DFT results

According to r2SCAN+rVV10, orthorhombic Ca2Sn(100)/wolframite-type NiWO4(010) has a work of separation (WoS) of 1.38 J/m², a d_min (film–substrate) of 2.27 Å and a dipole-induced potential shift at the interface of -1.72 eV. According to r2SCAN+rVV10, cubic CdS(110)/cubic InAs(110), fit 2 has an interfacial separation energy per unit area of 0.52 J/m², a closest approach of atoms across the junction of 2.33 Å and a dipole-induced energy shift at the interface of 0.13 eV. According to r2SCAN+rVV10, hexagonal NiAs(10-10)/trigonal Te(10-10) (remark: this method failed a lab check: work of separation) has a work of separation (WoS) of 0.67 J/m². According to r2SCAN+rVV10, tetragonal NbO2(100)/hexagonal Al5C3N(0001) has a work of separation (WoS) of 0.94 J/m², a d_min (film–substrate) of 1.88 Å and a dipole-induced potential shift at the interface of -0.18 eV. According to r2SCAN+rVV10, hexagonal LaZn5(0001)/hexagonal Zr(0001) has a work of separation (WoS) of 3.67 J/m², a d_min (film–substrate) of 2.83 Å and a Φ(film) − Φ(substrate) of 0.00 eV. According to r2SCAN+rVV10, orthorhombic Cu2GeTe3(010)/cubic GaSb(110) (remark: this method failed a lab check: work of separation) has a work of separation (WoS) of 1.02 J/m². According to r2SCAN+rVV10, Cu(111)/Si-terminated Mo5Si3(110) has an interfacial cleavage energy of 3.19 J/m², a Wad (capped at 2γ_metal) of 3.19 J/m², a Young's contact angle of 44 degrees and a metal–substrate distance of 1.53 Å. According to r2SCAN+rVV10, face-centered cubic Pt(100)/orthorhombic BiTi8O7(010) has a work of separation (WoS) of 3.99 J/m², a d_min (film–substrate) of 2.39 Å and a Φ(film) − Φ(substrate) of 2.65 eV. At the r2SCAN+rVV10 level, orthorhombic BiNbO4(010)/monoclinic YTaO4(001) shows a work of separation (WoS) of 0.42 J/m², a d_min (film–substrate) of 2.69 Å and a dipole-induced potential shift at the interface of -0.31 eV. According to r2SCAN+rVV10, Pnma TlAgTe(001) on F-43m BAs(110) has a work of separation (WoS) of 0.73 J/m², a d_min (film–substrate) of 2.26 Å and a dipole-induced potential shift at the interface of -1.03 eV. At the r2SCAN+rVV10 level, orthorhombic TaNi3(010)/cubic ZnTe(110) (remark: this method failed a lab check: work of separation) shows a work of separation (WoS) of 2.31 J/m². At the r2SCAN+rVV10 level, tetragonal TaAs(103)/eulytine-type Bi4Ge3O12(110) (remark: this method failed a lab check: work of separation) shows a work of separation (WoS) of 0.93 J/m². According to r2SCAN+rVV10, Ba(110)/Sr-terminated SrHfO3(010) (remark: this method failed a lab check: a work of adhesion's change between two substrates) has an interfacial cleavage energy of 0.89 J/m², a Wad (capped at 2γ_metal) of 0.80 J/m² and a Young's contact angle of 0 degrees. At the r2SCAN+rVV10 level, monoclinic Sr2Ru3O10(110)/hexagonal Ti2AlC(0001) shows a work of separation (WoS) of 8.14 J/m², a d_min (film–substrate) of 1.96 Å and a Φ(film) − Φ(substrate) of 1.00 eV. According to r2SCAN+rVV10, hexagonal AlB2(0001)/hexagonal YSi2(10-11) has a work of separation (WoS) of 1.89 J/m², a d_min (film–substrate) of 2.02 Å and a Φ(film) − Φ(substrate) of 1.40 eV. According to r2SCAN+rVV10, B32 LiGa(111)/monoclinic AlGa3N4(010) [wurtzite (11-20)] (remark: this method failed a lab check: work of separation) has a work of separation (WoS) of 1.51 J/m².